First-principles data

| compound | system | theory | remark | result |
|---|---|---|---|---|
| a-InGaZnO4 cooled at a rate of 270 × 10¹² K/s | O atom (bonded to 2 In and 1 Zn; 2.94 Å from the defect) at an O vacancy holding one H (charge +1; as H on metal; the missing O was bonded to 2 In and 2 Ga; nearest metals Ga at 1.8 Å, In at 2.1 Å, Ga at 2.3 Å, In at 2.5 Å and In at 3.6 Å) | DFT-r2SCAN | such values missed their lab check; a learned potential made the glass | ¹⁷O C_Q 6.18 MHz; asymmetry ηQ of the quadrupole coupling tensor 0.25 |
| a-InGaZnO (In:Ga:Zn = 2:1:1) | O atom (bonded to 4 In at 2.15 to 2.47 Å), quenched structure 7, no defects | HSE06 on r2SCAN geometries | such values missed their lab check; a learned potential made the glass | ¹⁷O C_Q -1.62 MHz |
| amorphous In-Ga-Zn oxide (In:Ga:Zn = 1:2:1) | O atom (bonded to 2 Ga and 1 Zn; 3.49 Å from the defect) at an O vacancy holding one H (charge -1; as H on metal; the missing O was bonded to 1 Ga and 3 Zn; nearest metals Zn at 1.7 Å, Zn at 1.8 Å, Zn at 2.3 Å, Ga at 2.8 Å and In at 3.5 Å) | HSE06 on r2SCAN geometries | such values missed their lab check; a learned potential made the glass; metals trap two of the electrons, and in HSE06 such forms are almost never as stable as charge +1 | ¹⁷O C_Q 5.61 MHz |
| a-InGaZnO (In:Ga:Zn = 4:2:3) | O atom (bonded to 2 In and 1 Zn at 1.90 to 2.10 Å), quenched structure 6, no defects | DFT-r2SCAN | such values missed their lab check; a learned potential made the glass | ¹⁷O C_Q 6.05 MHz; asymmetry ηQ of the quadrupole coupling tensor 0.37 |
| a-InGaZnO (In:Ga:Zn = 1:3:6) | O atom (neighbours Ga at 1.82 Å (which has 4 O), Zn at 1.87 Å (4 O), Zn at 1.90 Å (4 O); 2.68 Å from the defect) at interstitial H (charge -1; as H on metal; nearest metals Zn at 1.6 Å, Zn at 1.6 Å, In at 2.7 Å, Zn at 3.1 Å and Zn at 3.2 Å) | HSE06 on r2SCAN geometries | such values missed their lab check; a learned potential made the glass; usually not the lowest form at this charge; includes a lasting rearrangement of the glass | ¹⁷O C_Q 4.82 MHz; asymmetry ηQ of the quadrupole coupling tensor 0.31 |
| amorphous oxide of In and Zn in the atomic ratio 2:1 | O atom (bonded to 3 In and 1 Zn; 3.39 Å from the defect) at interstitial H (charge +1; as a hydroxyl; nearest metals Zn at 2.7 Å, In at 2.7 Å, In at 2.9 Å, Zn at 3.0 Å and In at 3.2 Å) | HSE06 on r2SCAN geometries | such values missed their lab check; a learned potential made the glass | ¹⁷O C_Q -1.55 MHz |
| amorphous oxide of Ga and Zn in the atomic ratio 1:2 | O atom (bonded to 2 Ga and 1 Zn; 3.84 Å from the defect) at interstitial H (charge -1; as H on metal; nearest metals Zn at 1.6 Å, Zn at 1.8 Å, Zn at 2.8 Å, Zn at 3.2 Å and Ga at 3.3 Å) | HSE06 on r2SCAN geometries | such values missed their lab check; a learned potential made the glass; usually not the lowest form at this charge; includes a lasting rearrangement of the glass | ¹⁷O C_Q 6.37 MHz |
| amorphous oxide of In and Ga in the atomic ratio 2:1 | O atom (bonded to 3 In and 1 Ga at 1.82 to 2.57 Å), quenched structure 1, no defects | LAK on r2SCAN geometries | such values missed their lab check; a learned potential made the glass | ¹⁷O C_Q 4.15 MHz |
| amorphous oxide of In and Zn in the atomic ratio 5:1 | O atom (bonded to 3 In at 2.00 to 2.09 Å), quenched structure 2, no defects | LAK on r2SCAN geometries | such values missed their lab check; a learned potential made the glass | ¹⁷O C_Q 4.03 MHz |
| amorphous oxide of In and Ga in the atomic ratio 1:1 | O atom (bonded to 2 In and 1 Ga; to 1 In and 2 Ga without the defect; 2.96 Å from the defect) at interstitial H (charge +1; as a hydroxyl; nearest metals Ga at 2.3 Å, Ga at 2.3 Å, Ga at 2.5 Å, Ga at 2.9 Å and In at 3.2 Å) | LAK on r2SCAN geometries | such values missed their lab check; a learned potential made the glass | ¹⁷O C_Q 3.37 MHz |
| amorphous oxide of In and Ga in the atomic ratio 1:5 | O atom (bonded to 1 In and 3 Ga at 1.91 to 2.37 Å), quenched structure 1, no defects | DFT-r2SCAN | such values missed their lab check; a learned potential made the glass | ¹⁷O C_Q -1.56 MHz; asymmetry ηQ of the quadrupole coupling tensor 0.15 |
| Ga2O3 in the amorphous phase | O atom (bonded to 3 Ga; 3.53 Å from the defect) at interstitial H (charge +1; as a hydroxyl; nearest metals Ga at 2.5 Å, Ga at 2.6 Å, Ga at 2.6 Å, Ga at 3.2 Å and Ga at 3.3 Å) | HSE06 on r2SCAN geometries | such values missed their lab check; a learned potential made the glass | ¹⁷O C_Q 6.51 MHz |
| amorphous In-Ga-Zn oxide (In:Ga:Zn = 1:1:2) | O atom (bonded to 3 In and 1 Zn; 3.53 Å from the defect) at an O vacancy holding one H (charge +1; as H on metal; the missing O was bonded to 1 In, 1 Ga and 2 Zn; nearest metals Zn at 2.0 Å, Zn at 2.0 Å, In at 2.2 Å, Ga at 2.5 Å and Zn at 3.4 Å) | DFT-r2SCAN | such values missed their lab check; a learned potential made the glass | ¹⁷O C_Q -1.73 MHz; asymmetry ηQ of the quadrupole coupling tensor 0.26 |
| amorphous In-Ga-Zn oxide (In:Ga:Zn = 10:1:1) | O atom (bonded to 4 In at 2.16 to 2.29 Å), defect-free, quenched sample 1 | HSE06 on r2SCAN geometries | such values missed their lab check; a learned potential made the glass | ¹⁷O C_Q -1.81 MHz |
| a-InGaZnO (In:Ga:Zn = 4:1:1) | O atom (bonded to 2 In, 1 Ga and 1 Zn at 1.90 to 2.32 Å), quenched structure 3, no defects | LAK on r2SCAN geometries | such values missed their lab check; a learned potential made the glass | ¹⁷O C_Q -2.76 MHz |
| a-InGaZnO (In:Ga:Zn = 2:1:2) | O atom (bonded to 2 In, 1 Ga and 1 Zn; 2.80 Å from the defect) at an O vacancy (charge +2; the missing O was bonded to 1 In and 2 Ga; nearest metals Ga at 2.6 Å, In at 2.7 Å, Ga at 2.8 Å, Zn at 3.3 Å and Ga at 3.3 Å) | HSE06 on r2SCAN geometries | such values missed their lab check; a learned potential made the glass | ¹⁷O C_Q -2.59 MHz |